We ran PBEsol on the band of the antisymmetric deformation of CH3 bonded to O (mixed with the umbrella of CH3 bonded to O; 16 modes per cell) on α-cristobalite SiO2(101) with 4.9 OCH3 per nm² (1.6 nm² cell) (remark: not checked against measurements) and found that its absolute IR intensity A per cell (E-field perpendicular to the surface) is 40 km/mol. We ran PBEsol on the band of the N-H stretch of weakly hydrogen-bonded NH bonded to Mo and Si (one mode per cell) at the reacting site after the step N-H* + MoO2Cl2 → N-MoO2Cl* + HCl on silicon (100)-(2×1) surface with one NH₂ group and one hydrogen atom per dimer and the groups lined up on one side of the row (1.2 nm² supercell) (remark: not checked against measurements; the product may have lower forms; rough, from few k-points) and found that its integrated IR absorption intensity per cell, summed over both in-plane polarisations is 2500 km/mol. We ran HSE06-D3(BJ) on the band of the symmetric C-H stretch of CH3 bonded to Si (2 modes per cell) at the reacting site after the step N-H* + SiMe3Cl → N-SiMe2Cl* + CH4 on β-Si3N4(0001) with 6.0 NH2 and 6.0 NH per nm² (1.5 nm² cell) (remark: not checked against measurements; the product may have lower forms) and found that its absolute IR intensity A per cell (E-field perpendicular to the surface) is 2.9 km/mol. We ran PBEsol on the band of the antisymmetric C-H stretch of CH3 bonded to Si (the lower in wavenumber of 2 such; 2 modes per cell) at the reacting site after the step SiMe3(NMe2) → SiMe3* + NMe2* on bare AlN(10-10) (0.9 nm² supercell) (remark: not checked against measurements; the product may have lower forms) and found that its absolute IR intensity A per cell (E-field perpendicular to the surface) is 0.1 km/mol. We ran PBEsol on the band of the torsion of CH3 bonded to Si (2 modes per cell) at the reacting site after the step SiMe3(NMe2) → SiMe3* + NMe2* on α-Al₂O₃(0001) surface without adsorbates (1.4 nm² supercell) (remark: not checked against measurements; the product may have lower forms) and found that its absolute IR intensity A per cell (E-field perpendicular to the surface) is 0.3 km/mol. We ran PBEsol on the band of the O-H stretch of hydrogen-bonded OH bonded to two Hf (the higher in wavenumber of 2 such; one mode per cell) at the reacting site after the step O-H* + WF6 → O-WF5* + HF on hydroxylated (1̄11) face of monoclinic-phase HfO₂ with singly coordinated OH at 2.3 nm⁻² and bridging OH at 2.3 nm⁻² (1.3 nm² supercell) (remark: not checked against measurements; the product may have lower forms) and found that its absolute IR intensity A per cell (E-field perpendicular to the surface) is 97 km/mol.